Computed values

| Formula | Symmetry | Method | Result |
|---|---|---|---|
| tetragonal Sr$_{4}$BiNTe | I4mm | r²SCAN and r²SCAN+rVV10 | highest polar longitudinal frequency 375 cm-1 |
| monoclinic Ba$_{2}$Ca(BO$_{3}$)$_{2}$ | C2/m | r2SCAN | mean phonon frequency (Ba) 102 cm-1; mean phonon frequency (Ca) 248 cm-1; mean phonon frequency (B) 884 cm-1; mean phonon frequency (O) 442 cm-1 |